Relaxed structures from a DFT study of these cases:
- an O vacancy with 2 N in place of 2 O beside it near the interface of amorphous SiO2 on amorphous InGaZnO4 (model 2)
- an O vacancy near the interface of amorphous SiO2 on amorphous InGaZnO4 (model 2)

They can include metastable forms and reference structures, such as a clean host or a free molecule. Learned potentials proposed many of the starting structures, and made any amorphous part.

A periodic cell (Ga20In20N2O147Si35Zn20, charge +4), relaxed in HSE06:
244
Lattice="11 0 0 0 11 0 0 0 26.7144" pbc="T T T"
In 8.31 5.9 0.03
O 3.352 9.057 0.038
O 1.001 1.859 0.198
In 10.679 8.61 0.221
Zn 10.312 2.919 0.267
O 6.127 9.691 0.337
O 5.88 1.813 0.364
O 7.459 3.971 0.667
O 6.596 7.128 0.836
Ga 2.457 10.527 0.838
Zn 0.288 5.907 1.251
N 9.638 7.057 1.263
O 0.878 9.836 1.335
Zn 2.786 7.675 1.393
O 3.919 6.167 1.707
Zn 4.769 1.979 1.876
Zn 1.848 2.486 1.899
O 3.651 0.319 2.026
O 9.5 2.587 1.958
O 1.07 4.331 2.095
In 7.539 9.48 2.086
In 5.694 6.482 2.599
O 1.399 6.932 2.708
O 3.5 3.134 2.821
In 7.852 3.531 2.877
Zn 9.959 1.137 3.145
In 2.75 5.234 3.145
Ga 9.208 6.918 3.127
O 3.096 8.832 3.222
O 0.773 1.787 3.411
O 6.302 2.031 3.422
O 9.271 5.101 3.351
O 7.426 7.699 3.432
Ga 4.194 10.239 3.447
O 6.047 10.188 3.454
O 6.355 4.803 3.562
In 10.846 3.772 3.716
O 8.636 10.85 3.688
Ga 1.342 8.371 3.866
Ga 6.988 0.569 4.313
Zn 4.508 2.374 4.365
O 10.328 7.746 4.407
O 4.299 6.21 4.454
O 9.255 2.582 4.587
Zn 1.754 0.807 4.708
O 3.779 0.535 4.764
Zn 9.728 9.614 4.807
O 0.775 9.997 4.781
O 1.411 4.717 5.076
Zn 6.776 8.356 5.248
Ga 5.662 5.041 5.284
O 1.861 7.682 5.573
O 4.908 8.947 5.616
Ga 3.717 7.527 5.663
O 4.394 3.672 5.766
O 6.47 0.784 6.123
O 8.286 9.389 6.144
Ga 2.546 3.738 6.242
In 0.258 6.424 6.184
O 6.476 6.588 6.162
O 2.009 1.968 6.279
O 7.098 4.067 6.302
O 9.542 5.281 6.441
In 9.138 3.18 6.51
In 4.504 10.771 6.588
Ga 1.011 9.697 6.69
O 10.85 0.087 7.076
Ga 7.831 5.707 7.051
O 3.941 6.596 7.219
Zn 6.229 2.651 7.304
O 2.708 9.835 7.339
Zn 7.831 0.168 7.462
O 10.916 8.365 7.486
Ga 0.763 1.544 7.62
O 10.777 3.079 7.747
Ga 9.081 8.722 7.681
O 8.085 2.074 8.047
O 2.616 4.156 8.024
Zn 5.631 6.935 8.124
O 8.473 7.095 8.157
O 0.945 6.11 8.265
O 4.675 0.398 8.548
Ga 2.845 5.99 8.532
O 6.897 5.419 8.864
O 8.355 9.933 8.864
Zn 3.322 2.607 8.954
O 5.362 2.986 8.96
Zn 0.222 4.449 9.036
O 5.507 8.597 9.009
O 1.744 1.454 9.167
In 3.634 9.565 9.226
Ga 0.615 7.802 9.345
O 2.528 7.673 9.633
Ga 8.625 2.557 9.804
Ga 8.636 6.103 9.785
O 4.184 5.751 9.864
Ga 5.613 4.543 9.951
O 9.339 4.331 10.06
O 0.455 9.528 10.139
O 10.002 1.411 10.161
Zn 9.751 10.476 10.188
O 10.238 7.042 10.264
In 5.263 1.263 10.447
In 6.891 8.854 10.519
Ga 0.713 1.888 10.618
O 3.775 2.69 10.88
O 1.005 3.756 10.875
O 7.329 2.04 11.035
O 7.816 7.022 11.15
O 3.493 10.496 11.058
Ga 3.72 6.993 11.287
O 6.041 10.585 11.38
O 8.639 9.639 11.623
O 6.02 4.662 11.717
Ga 2.728 3.841 11.776
In 1.59 10.034 11.802
O 5.331 7.834 11.932
Zn 10.557 4.59 12.069
O 0.977 1.036 12.177
O 3.041 5.586 12.334
In 9.652 7.864 12.272
O 2.743 8.198 12.361
In 7.526 0.268 12.622
Zn 7.017 3.299 12.653
In 6.727 6.3 12.831
O 10.838 6.274 12.823
In 4.371 9.601 12.875
Zn 1.466 7.036 13.356
O 0.362 8.97 13.365
O 6.204 1.828 13.537
O 2.578 3.349 13.516
O 8.202 4.649 13.477
O 10.411 3.365 13.653
O 9.045 0.7 13.819
O 8.191 7.49 13.828
O 2.485 10.424 13.833
In 0.993 2.001 14.013
O 5.727 10.467 14.172
In 3.464 4.991 14.399
O 5.316 6.11 14.436
Si 1.186 9.786 14.545
Si 9.242 4.032 14.601
Si 5.67 0.97 14.823
O 0.197 0.002 15.003
Si 9.546 10.95 15.132
O 2.228 6.469 15.189
O 4.197 1.424 15.3
O 8.92 9.487 15.251
O 8.341 2.993 15.439
Si 8.235 8.045 15.357
O 4.119 8.173 15.607
O 9.955 4.979 15.715
Si 5.358 7.129 15.74
O 1.715 2.349 15.837
O 6.692 7.986 15.849
O 1.531 8.88 15.819
O 6.662 1.13 16.094
Si 2.629 7.747 16.147
Si 3.236 2.304 16.244
O 3.942 3.875 16.215
O 9.091 7.254 16.445
O 9.242 0.75 16.486
Si 8.056 1.837 16.529
Si 9.531 5.827 17.04
O 5.074 6.133 16.976
Si 4.706 4.651 17.491
O 2.719 7.563 17.726
O 3.3 1.881 17.783
O 8.289 5.105 17.768
O 6.016 3.862 17.901
O 8.099 2.444 18.015
O 10.673 6.092 18.15
O 0.959 0.631 18.473
Si 7.531 3.877 18.475
O 3.693 4.697 18.716
Si 2.179 1.647 18.915
Si 2.744 7.807 19.331
O 10.024 9.699 19.266
O 1.492 3.006 19.444
Si 0.047 10.926 19.614
Si 10.961 6.453 19.715
O 3.203 9.3 19.737
O 1.275 7.381 19.833
O 3.059 0.949 20.085
O 7.612 4.028 20.069
O 3.821 6.877 20.08
Si 3.876 5.282 20.227
O 10.171 1.032 20.429
O 9.776 7.338 20.404
O 0.165 5.047 20.509
Si 9.387 8.896 20.563
O 1.107 10.364 20.719
Si 2.701 10.5 20.695
Si 1.301 3.919 20.76
O 5.283 4.892 20.839
O 7.781 9.041 20.863
O 2.684 4.679 21.114
Si 6.713 4.407 21.347
Si 9.621 0.435 21.83
O 8.005 0.521 21.878
O 9.918 9.803 21.852
O 1.002 2.947 22.022
Si 7.342 10.044 22.079
O 5.741 10.141 22.129
O 7.365 5.58 22.23
O 3.243 10.533 22.22
O 6.515 3.084 22.264
Si 4.592 10.794 23.026
O 10.325 1.183 23.069
Si 0.569 2.162 23.336
O 5.011 1.279 23.523
O 9.505 4.83 23.53
Si 8.236 5.848 23.548
O 8.912 7.325 23.503
Si 5.717 2.746 23.596
O 7.78 9.653 23.601
O 4.547 3.841 23.877
O 1.7 1.349 24.188
O 0.767 5.895 24.314
Si 8.74 8.646 24.406
O 0.219 3.238 24.5
O 2.581 8 24.457
O 4.391 10.067 24.506
Si 10.667 4.741 24.612
O 6.719 2.776 24.896
O 7.454 5.625 24.93
Si 1.922 6.659 25.128
O 10.097 9.171 25.082
Si 3.815 8.706 25.218
Si 3.924 4.298 25.295
O 3.206 5.713 25.291
O 5.157 7.815 25.37
N 9.092 1.479 25.701
Si 2.105 1.805 25.692
O 7.83 8.214 25.711
O 2.816 3.234 25.763
O 8.683 0.487 26.06
Zn 5.116 0.198 26.239
O 3.14 0.674 26.235
O 10.195 4.756 26.196
Si 6.36 3.248 26.415
O 5.095 4.255 26.406
Si 6.359 8.218 26.363
O 1.307 7.082 26.586

A periodic cell (Ga20In20N2O147Si35Zn20, charge +3, net moment 1 μB), relaxed in HSE06:
244
Lattice="11 0 0 0 11 0 0 0 26.7144" pbc="T T T"
O 3.186 9.025 0.021
O 0.894 1.921 0.197
O 5.738 1.792 0.35
Zn 10.181 2.95 0.269
O 5.973 9.634 0.415
In 10.05 8.968 0.625
O 7.353 3.936 0.673
O 6.556 7.055 0.814
Ga 2.317 10.452 0.894
Zn 2.736 7.44 1.112
Zn 0.277 5.977 1.163
N 9.589 6.948 1.228
O 0.819 9.721 1.581
O 3.965 6.121 1.685
Zn 4.675 1.954 1.889
Zn 1.751 2.583 1.879
O 3.629 0.183 2.023
O 9.462 2.684 2.011
O 1.042 4.428 2.141
In 7.617 9.641 2.052
In 5.695 6.537 2.626
O 1.506 7.036 2.645
O 3.442 3.131 2.795
In 7.808 3.594 2.939
In 2.754 5.292 3.141
Ga 9.133 6.947 3.074
Zn 9.932 1.249 3.24
O 0.755 1.873 3.429
O 6.258 2.062 3.426
O 7.38 7.748 3.398
O 9.203 5.17 3.511
O 6.074 10.193 3.542
Ga 4.22 10.28 3.504
O 6.297 4.835 3.602
In 10.817 3.871 3.746
O 8.597 0.008 3.791
Ga 1.177 8.476 3.755
O 3.176 8.846 3.817
O 10.268 7.98 4.133
Ga 6.948 0.645 4.383
Zn 4.503 2.478 4.365
O 4.28 6.301 4.423
Zn 1.756 0.866 4.708
O 9.253 2.684 4.656
O 3.819 0.622 4.778
Zn 9.703 9.733 4.799
O 0.739 10.121 4.755
O 1.357 4.768 5.153
Zn 6.832 8.454 5.17
Ga 5.612 5.134 5.324
Ga 3.545 7.749 5.42
O 1.626 7.791 5.574
O 4.322 3.776 5.738
O 5.026 8.958 5.911
O 6.484 0.859 6.2
O 6.471 6.661 6.189
O 8.31 9.425 6.172
O 2 1.988 6.3
Ga 2.511 3.767 6.287
O 7.048 4.149 6.328
In 0.3 6.39 6.336
In 9.14 3.344 6.56
O 9.489 5.438 6.636
Ga 0.981 9.649 6.629
In 4.493 10.877 6.63
O 3.776 6.752 7.035
O 10.814 0.059 7.1
Ga 7.72 5.769 7.229
O 2.673 9.89 7.315
Zn 7.992 0.244 7.434
Zn 6.307 2.692 7.365
Zn 5.407 7.672 7.548
Ga 0.729 1.528 7.618
O 10.877 8.354 7.553
O 10.829 3.134 7.734
Ga 9.052 8.728 7.73
O 8.169 2.139 8.069
O 2.672 4.17 8.072
O 1.028 6.119 8.344
O 8.229 7.24 8.328
Ga 2.966 6.042 8.49
O 4.517 0.59 8.571
Zn 3.379 2.52 8.919
O 8.374 10.004 8.885
O 5.409 3.049 8.992
O 7.304 5.059 8.979
O 5.425 8.792 9.023
Zn 0.41 4.402 9.082
O 1.732 1.433 9.151
In 3.517 9.71 9.25
Ga 0.665 7.817 9.371
O 2.586 7.714 9.647
Ga 8.713 2.631 9.831
O 4.321 5.836 9.791
Ga 8.718 6.072 9.844
Ga 5.736 4.634 9.915
O 10.053 1.423 10.171
O 9.54 4.324 10.229
O 0.52 9.546 10.166
Zn 9.802 10.489 10.183
O 10.259 7.088 10.263
In 5.362 1.336 10.457
In 6.926 8.847 10.454
Ga 0.772 1.872 10.639
O 3.769 2.598 10.882
O 1.112 3.727 10.899
O 7.41 2.075 11.049
O 3.49 10.524 11.122
Ga 3.771 7.027 11.236
O 7.85 7.019 11.178
O 6.096 10.611 11.336
O 8.683 9.633 11.616
O 6.026 4.683 11.723
Ga 2.825 3.831 11.763
O 5.379 7.864 11.907
In 1.606 10.02 11.873
Zn 10.585 4.585 12.028
O 0.985 1.022 12.211
O 3.135 5.587 12.286
In 9.669 7.859 12.289
O 2.789 8.188 12.377
In 7.591 0.273 12.584
Zn 7.052 3.325 12.644
In 6.743 6.323 12.834
O 10.879 6.271 12.809
In 4.418 9.614 12.852
Zn 1.498 7.043 13.347
O 0.398 8.95 13.427
O 6.26 1.827 13.515
O 2.631 3.371 13.516
O 8.212 4.665 13.502
O 10.436 3.377 13.645
O 9.079 0.686 13.832
O 8.218 7.493 13.857
O 2.521 10.403 13.885
In 1.024 2.032 14.004
O 5.768 10.466 14.16
In 3.513 5.018 14.37
O 5.349 6.141 14.454
Si 9.271 4.04 14.595
Si 1.223 9.778 14.602
Si 5.715 0.972 14.796
O 0.229 10.996 15.041
Si 9.58 10.946 15.148
O 2.27 6.476 15.185
O 4.236 1.434 15.253
O 8.95 9.487 15.286
O 8.385 2.996 15.445
Si 8.271 8.044 15.384
O 9.994 4.982 15.709
O 4.155 8.177 15.675
O 1.748 2.355 15.828
Si 5.394 7.134 15.776
O 6.733 7.983 15.897
O 1.565 8.875 15.883
O 6.689 1.143 16.084
Si 3.277 2.301 16.209
O 3.984 3.87 16.2
Si 2.66 7.73 16.178
O 9.265 0.749 16.5
Si 8.085 1.84 16.528
O 9.14 7.255 16.466
Si 9.572 5.817 17.039
O 5.114 6.117 16.997
Si 4.737 4.63 17.486
O 3.339 1.827 17.735
O 8.32 5.102 17.758
O 2.737 7.484 17.752
O 6.05 3.851 17.907
O 8.129 2.443 18.018
O 10.72 6.049 18.15
O 1 0.54 18.434
Si 7.565 3.878 18.476
O 3.714 4.64 18.705
Si 2.22 1.565 18.862
O 10.082 9.592 19.241
O 1.525 2.916 19.401
Si 2.788 7.711 19.359
Si 0.08 10.847 19.58
Si 0.005 6.361 19.724
O 3.237 9.207 19.76
O 1.331 7.268 19.878
O 3.116 0.864 20.018
O 7.659 4.053 20.067
O 3.877 6.783 20.1
Si 3.898 5.182 20.232
O 10.166 0.954 20.35
O 9.832 7.25 20.422
O 0.177 4.932 20.483
Si 9.433 8.808 20.548
Si 1.319 3.809 20.729
O 1.145 10.329 20.704
Si 2.741 10.442 20.675
O 5.279 4.722 20.854
O 7.824 8.903 20.852
O 2.686 4.589 21.095
Si 6.754 4.381 21.357
O 7.957 0.408 21.744
Si 9.579 0.377 21.747
O 9.943 9.76 21.806
O 1.03 2.806 21.966
Si 7.362 9.916 22.052
O 7.306 5.636 22.201
O 5.756 9.879 22.159
O 3.295 10.507 22.191
O 6.694 3.054 22.291
O 10.234 1.163 22.988
Si 4.65 10.659 23.017
Si 0.509 2.092 23.293
O 5.225 1.105 23.435
O 9.409 4.792 23.456
Si 8.182 5.856 23.536
Si 5.836 2.604 23.558
O 8.914 7.311 23.584
O 7.873 9.662 23.575
O 4.561 3.579 23.746
O 1.567 1.25 24.211
O 0.669 5.862 24.194
O 0.174 3.22 24.398
O 2.502 7.939 24.425
Si 10.586 4.707 24.527
Si 8.716 8.639 24.485
O 4.311 10.025 24.517
O 3.218 5.559 24.782
O 6.744 2.697 24.92
O 7.378 5.606 24.896
Si 1.925 6.497 24.974
Si 3.899 4.166 25.09
Si 3.696 8.668 25.212
O 10.002 9.16 25.289
O 5.017 7.765 25.443
N 9.055 1.548 25.618
Si 1.99 1.768 25.692
O 2.773 3.162 25.66
O 7.673 8.239 25.685
O 8.562 0.57 25.9
O 10.096 4.705 26.1
O 5.027 4.224 26.246
Zn 4.964 0.121 26.341
O 2.978 0.621 26.3
Si 6.277 3.212 26.4
Si 6.243 8.184 26.409
O 1.512 6.655 26.516
In 8.245 5.853 26.708

A periodic cell (Ga20In20N2O147Si35Zn20, charge +2, net moment 2 μB), relaxed in HSE06:
244
Lattice="11 0 0 0 11 0 0 0 26.7144" pbc="T T T"
In 8.232 5.82 0
O 3.136 8.991 0.023
O 0.946 2.071 0.188
Zn 10.102 2.955 0.162
O 5.723 1.785 0.347
O 5.912 9.592 0.446
In 10.014 8.969 0.632
O 9.661 0.369 0.742
O 7.359 3.916 0.662
O 6.545 7.024 0.8
Ga 2.328 10.414 0.96
Zn 2.748 7.381 1.09
Zn 0.28 5.978 1.185
N 9.58 6.92 1.243
O 3.967 6.078 1.7
O 0.866 9.646 1.73
Zn 4.707 2.018 1.901
Zn 1.775 2.649 1.855
O 3.706 0.169 1.993
O 9.53 2.938 2.045
In 7.581 9.582 2.076
O 1.064 4.466 2.187
In 5.69 6.527 2.626
O 1.524 7.051 2.642
Zn 9.945 1.175 2.778
O 3.448 3.143 2.819
In 7.826 3.641 3.04
Ga 9.132 6.969 3.093
In 2.734 5.32 3.188
O 0.717 1.838 3.33
O 6.259 2.089 3.427
O 7.341 7.706 3.43
Ga 4.25 10.309 3.516
O 6.263 4.835 3.633
Ga 1.156 8.586 3.615
O 6.102 10.204 3.618
O 8.637 0.088 3.718
In 10.768 3.816 3.699
O 9.213 5.24 3.675
O 3.18 8.886 3.8
O 10.265 8.068 4.086
Ga 7.012 0.698 4.368
Zn 4.518 2.506 4.38
O 4.259 6.329 4.44
Zn 1.721 0.911 4.657
O 9.171 2.704 4.668
O 0.748 10.172 4.737
O 3.804 0.657 4.767
Zn 9.715 9.834 4.751
O 1.348 4.785 5.167
Zn 6.807 8.513 5.154
Ga 5.588 5.176 5.348
Ga 3.507 7.79 5.401
O 1.597 7.854 5.559
O 4.314 3.795 5.765
O 4.996 8.988 5.92
O 8.313 9.48 6.141
O 6.489 0.902 6.188
O 6.455 6.707 6.201
O 1.968 2.008 6.272
Ga 2.494 3.783 6.286
O 7.027 4.204 6.349
In 0.292 6.415 6.286
In 9.134 3.401 6.546
Ga 0.982 9.635 6.577
In 4.482 10.915 6.608
O 9.491 5.483 6.735
O 3.751 6.78 7.026
O 10.8 0.043 7.102
Ga 7.701 5.819 7.241
Zn 6.304 2.71 7.343
O 2.658 9.928 7.306
Zn 8.02 0.285 7.395
Zn 5.378 7.712 7.534
O 10.861 8.365 7.547
Ga 0.712 1.522 7.59
O 10.809 3.124 7.739
Ga 9.042 8.764 7.695
O 8.165 2.173 8.062
O 2.649 4.175 8.08
O 1.025 6.141 8.319
O 8.191 7.307 8.349
Ga 2.953 6.057 8.475
O 4.505 0.619 8.558
Zn 3.373 2.523 8.903
O 8.364 10.039 8.865
O 5.413 3.068 8.985
Zn 0.423 4.414 9.04
O 7.295 5.1 8.99
O 5.401 8.81 9.027
O 1.721 1.437 9.13
In 3.494 9.734 9.227
Ga 0.653 7.829 9.339
O 2.577 7.73 9.643
Ga 8.717 2.653 9.812
O 4.304 5.842 9.783
Ga 8.72 6.096 9.832
Ga 5.729 4.653 9.906
Zn 9.807 10.502 10.145
O 10.041 1.437 10.181
O 9.535 4.343 10.223
O 0.514 9.553 10.16
O 10.266 7.092 10.26
In 5.37 1.354 10.428
In 6.939 8.864 10.41
Ga 0.768 1.884 10.616
O 3.766 2.603 10.87
O 1.11 3.739 10.882
O 7.414 2.092 11.042
O 3.48 10.535 11.107
Ga 3.759 7.045 11.215
O 7.854 7.04 11.176
O 6.097 10.626 11.318
O 8.688 9.648 11.593
Ga 2.822 3.845 11.741
O 6.01 4.698 11.72
O 5.372 7.871 11.892
In 1.6 10.026 11.863
Zn 10.582 4.603 11.998
O 0.985 1.031 12.191
O 3.124 5.602 12.274
In 9.666 7.871 12.274
O 2.787 8.201 12.373
In 7.609 0.302 12.54
Zn 7.041 3.34 12.632
In 6.732 6.344 12.817
O 10.869 6.278 12.811
In 4.426 9.629 12.817
Zn 1.496 7.048 13.33
O 0.394 8.954 13.425
O 6.263 1.828 13.501
O 2.631 3.38 13.497
O 8.202 4.678 13.495
O 10.43 3.388 13.623
O 9.08 0.683 13.82
O 8.212 7.505 13.851
O 2.515 10.414 13.875
In 1.019 2.041 13.976
O 5.755 10.465 14.153
In 3.511 5.024 14.352
O 5.347 6.143 14.451
Si 9.266 4.047 14.576
Si 1.224 9.782 14.596
Si 5.713 0.972 14.778
O 0.225 10.993 15.039
Si 9.578 10.947 15.14
O 4.234 1.439 15.237
O 2.271 6.48 15.176
O 8.939 9.493 15.292
O 8.381 2.997 15.421
Si 8.272 8.044 15.379
O 9.992 4.976 15.7
O 4.159 8.173 15.691
O 1.738 2.354 15.802
Si 5.394 7.125 15.78
O 6.739 7.965 15.909
O 1.574 8.879 15.877
O 6.685 1.147 16.069
Si 3.264 2.295 16.191
O 3.971 3.864 16.187
Si 2.66 7.727 16.177
O 9.262 0.757 16.487
Si 8.081 1.846 16.509
O 9.159 7.257 16.451
Si 9.565 5.813 17.027
O 5.105 6.103 16.995
Si 4.721 4.615 17.478
O 3.314 1.808 17.713
O 8.29 5.113 17.721
O 2.725 7.466 17.751
O 6.036 3.837 17.898
O 8.129 2.456 17.996
O 10.701 6.021 18.155
O 0.989 0.5 18.425
Si 7.555 3.886 18.457
O 3.693 4.609 18.692
Si 2.209 1.526 18.851
O 10.074 9.553 19.246
O 1.514 2.869 19.409
Si 2.788 7.669 19.362
Si 0.072 10.81 19.581
Si 10.998 6.323 19.731
O 3.24 9.16 19.772
O 1.331 7.22 19.878
O 3.122 0.816 19.986
O 7.667 4.072 20.043
O 3.877 6.732 20.094
Si 3.89 5.129 20.228
O 10.16 0.926 20.337
O 9.836 7.219 20.435
O 0.169 4.889 20.478
Si 9.428 8.777 20.564
Si 1.306 3.759 20.74
O 1.147 10.296 20.694
Si 2.744 10.408 20.672
O 5.271 4.644 20.827
O 7.82 8.855 20.875
O 2.676 4.543 21.091
Si 6.756 4.35 21.346
O 7.928 0.372 21.683
Si 9.55 0.362 21.732
O 9.94 9.749 21.799
O 1.013 2.763 21.977
Si 7.355 9.889 22.063
O 7.259 5.622 22.192
O 5.75 9.825 22.188
O 3.301 10.492 22.181
O 6.758 3.008 22.257
O 10.167 1.166 22.972
Si 4.648 10.637 23.028
Si 0.453 2.065 23.31
O 5.23 1.091 23.394
O 9.399 4.829 23.4
Si 5.896 2.569 23.533
Si 8.152 5.866 23.517
O 8.849 7.335 23.541
O 7.901 9.705 23.581
O 4.66 3.604 23.668
O 1.488 1.209 24.233
O 0.678 5.844 24.156
O 0.118 3.219 24.379
O 2.497 7.903 24.421
Si 10.562 4.72 24.488
Si 8.7 8.64 24.489
O 4.28 10.016 24.521
O 3.226 5.509 24.734
O 6.785 2.639 24.9
O 7.373 5.607 24.885
Si 3.958 4.133 25.018
Si 1.938 6.448 24.956
Si 3.671 8.656 25.217
O 10.011 9.071 25.295
O 4.988 7.749 25.448
O 2.876 3.061 25.52
Si 1.984 1.75 25.687
O 7.633 8.262 25.67
O 10.062 4.733 26.05
O 5.069 4.195 26.189
O 2.909 0.563 26.32
Zn 4.921 0.108 26.44
Si 6.316 3.171 26.373
Si 6.218 8.167 26.414
N 9.265 1.128 26.548
O 1.534 6.57 26.503

A periodic cell (Ga20In20O150Si35Zn20), relaxed in r2SCAN:
245
Lattice="11 0 0 0 11 0 0 0 26.7144" pbc="T T T"
In 8.298 5.443 0.039
Zn 5.011 10.862 0.046
O 8.032 3.315 0.062
O 3.457 8.972 0.085
In 10.389 9.708 0.143
O 0.934 1.988 0.239
O 6.089 1.453 0.32
Zn 9.913 2.476 0.304
O 6.265 9.384 0.592
O 6.75 6.739 0.725
Zn 0.294 5.8 1.157
O 8.927 0.383 1.282
Zn 2.76 7.505 1.289
Ga 2.628 10.329 1.251
O 0.859 10.109 1.481
O 9.316 8.631 1.595
O 4.069 6.185 1.737
Zn 1.991 2.523 1.809
Zn 5.079 1.995 1.872
O 9.362 5.755 1.901
O 4.202 0.141 1.957
O 1.28 4.354 2.066
In 7.665 9.815 2.161
O 9.668 2.884 2.295
In 5.834 6.59 2.629
O 1.386 6.949 2.647
O 3.663 3.075 2.697
Zn 10.15 0.951 2.779
Ga 9.197 7.29 2.88
O 2.967 9.124 2.958
In 2.887 5.23 3.163
O 0.882 1.698 3.333
O 6.387 2.098 3.411
In 8.064 3.582 3.43
O 7.405 7.829 3.382
Ga 4.418 10.156 3.604
In 0.151 3.683 3.68
O 6.567 4.949 3.655
O 6.29 10.3 3.731
O 8.806 10.864 3.714
Ga 1.31 8.399 3.784
Zn 4.599 2.356 4.319
O 10.287 7.754 4.342
Ga 7.299 0.83 4.512
O 4.365 6.261 4.472
O 3.801 0.567 4.707
Zn 1.81 0.742 4.694
O 9.806 4.709 4.823
Zn 9.766 9.65 4.842
O 0.786 9.996 4.78
O 8.606 2.168 4.96
O 1.705 4.659 4.999
Zn 6.767 8.568 5.173
Ga 5.714 5.159 5.335
O 4.737 9.026 5.38
O 1.806 7.649 5.484
O 4.535 3.648 5.745
Ga 3.643 7.532 5.682
In 0.078 6.265 5.976
O 8.278 9.517 6.149
Ga 2.69 3.663 6.228
O 6.495 6.798 6.195
O 6.39 0.884 6.257
O 2.071 1.898 6.283
O 7.086 4.273 6.381
In 9.175 3.422 6.511
In 4.474 10.859 6.599
Ga 0.972 9.642 6.674
O 10.827 0.056 7.109
O 3.966 6.635 7.235
Zn 6.223 2.73 7.259
Ga 7.706 5.874 7.259
O 2.692 9.777 7.287
Zn 7.93 0.376 7.44
O 9.495 5.449 7.392
O 10.835 8.344 7.495
Ga 0.758 1.535 7.587
O 10.871 3.124 7.67
Ga 9.036 8.852 7.701
O 2.786 4.07 8.001
O 8.121 2.248 8.074
Zn 5.604 7.14 8.141
O 1.034 6.115 8.209
O 8.086 7.479 8.418
Ga 2.867 5.896 8.497
O 4.414 0.578 8.584
Zn 3.364 2.431 8.874
Zn 10.99 4.61 8.905
O 8.361 10.143 8.879
O 5.495 2.974 9.016
O 6.845 5.504 8.99
O 5.427 8.812 8.98
O 1.687 1.39 9.175
In 3.494 9.662 9.236
Ga 0.626 7.77 9.267
O 2.541 7.706 9.669
Ga 8.576 2.624 9.835
Ga 8.607 6.165 9.784
O 4.138 5.739 9.885
Ga 5.555 4.533 9.991
O 0.484 9.512 10.115
Zn 9.841 10.541 10.121
O 9.958 1.477 10.204
O 9.294 4.373 10.208
O 10.268 6.992 10.229
In 6.992 8.926 10.358
In 5.245 1.273 10.488
Ga 0.681 1.966 10.581
O 3.76 2.755 10.829
O 0.974 3.808 10.861
O 7.34 2.064 11.129
O 3.493 10.587 11.11
Ga 3.657 7.048 11.234
O 7.847 7.089 11.206
O 6.074 10.567 11.413
O 8.726 9.694 11.587
Ga 2.681 3.89 11.707
O 5.925 4.677 11.79
In 1.571 10.062 11.812
O 5.291 7.819 11.903
Zn 10.465 4.636 11.957
O 0.922 1.058 12.143
O 2.956 5.642 12.323
In 9.653 7.889 12.256
O 2.72 8.245 12.393
In 7.637 0.344 12.521
Zn 6.942 3.323 12.702
In 6.685 6.359 12.805
In 4.418 9.621 12.822
O 10.78 6.264 12.865
Zn 1.451 7.007 13.274
O 0.331 8.981 13.401
O 2.607 3.334 13.466
O 8.143 4.683 13.501
O 6.181 1.791 13.561
O 10.385 3.395 13.616
O 9.064 0.72 13.863
O 8.164 7.528 13.86
O 2.45 10.481 13.863
In 0.979 2.019 13.952
In 3.479 4.988 14.329
O 5.638 10.418 14.283
O 5.322 6.099 14.491
Si 9.218 4.043 14.565
Si 1.178 9.79 14.564
Si 5.638 0.938 14.844
O 2.208 6.442 15.149
O 0.188 10.982 15.081
Si 9.546 10.954 15.171
O 8.864 9.518 15.334
O 4.181 1.444 15.367
O 8.316 2.992 15.407
Si 8.223 8.053 15.386
O 9.929 4.955 15.724
O 4.111 8.14 15.697
O 1.65 2.357 15.812
Si 5.353 7.099 15.802
O 1.536 8.869 15.838
O 6.699 7.939 15.95
O 6.647 1.121 16.116
Si 2.595 7.693 16.127
O 3.85 3.89 16.243
Si 3.163 2.311 16.254
O 9.241 0.774 16.521
Si 8.042 1.845 16.505
O 9.139 7.274 16.455
Si 9.473 5.809 17.026
O 5.059 6.107 17.052
Si 4.632 4.625 17.516
O 8.142 5.148 17.672
O 2.614 7.4 17.704
O 3.169 1.896 17.809
O 5.929 3.789 17.901
O 8.094 2.482 17.985
O 10.569 5.961 18.209
Si 7.461 3.891 18.418
O 0.843 0.618 18.499
O 3.64 4.64 18.769
Si 2.086 1.603 18.962
Si 2.648 7.717 19.29
O 9.904 9.651 19.292
O 1.419 2.928 19.596
O 3.106 9.231 19.611
Si 10.942 10.873 19.631
Si 10.884 6.368 19.756
O 1.179 7.329 19.825
O 7.582 4.058 20.003
O 2.981 0.842 20.089
O 3.713 6.828 20.106
Si 3.83 5.236 20.277
O 9.7 7.266 20.426
O 10.107 0.971 20.499
O 0.139 5 20.596
Si 9.313 8.825 20.608
O 1.021 10.243 20.673
Si 2.615 10.372 20.653
Si 1.256 3.86 20.909
O 5.277 4.943 20.858
O 7.714 8.953 20.915
O 2.674 4.599 21.193
Si 6.702 4.367 21.318
O 7.934 0.427 21.912
Si 9.557 0.356 21.902
O 9.869 9.725 21.888
O 6.445 2.978 22.1
Si 7.26 9.95 22.143
O 5.659 9.979 22.125
O 0.925 2.944 22.203
O 7.46 5.462 22.198
O 3.141 10.267 22.167
Si 4.47 10.627 22.993
O 10.279 1.085 23.133
O 4.761 1.195 23.175
Si 5.657 2.518 23.418
O 9.729 4.981 23.449
O 8.861 7.356 23.394
Si 0.462 2.113 23.509
Si 8.337 5.822 23.504
O 7.697 9.597 23.664
O 4.641 3.697 23.882
O 1.64 1.343 24.325
O 1.167 5.534 24.303
Si 8.764 8.616 24.396
O 2.79 7.735 24.522
O 4.314 9.986 24.489
O 6.722 2.25 24.617
Si 10.779 4.755 24.64
O 10.935 3.135 24.651
O 7.535 5.516 24.845
O 10.169 9.18 24.912
Si 2.193 6.378 25.233
Si 3.923 8.604 25.271
Si 4.184 4.059 25.397
O 5.336 7.817 25.4
O 3.543 5.511 25.482
O 8 8.136 25.759
Si 2.11 1.69 25.857
O 3.05 3.014 25.873
O 10.294 5.1 26.145
Si 6.657 2.709 26.173
O 5.498 3.877 26.349
O 3.011 0.486 26.444
Si 6.551 8.014 26.446
O 9.34 0.59 26.567
O 1.498 6.794 26.622
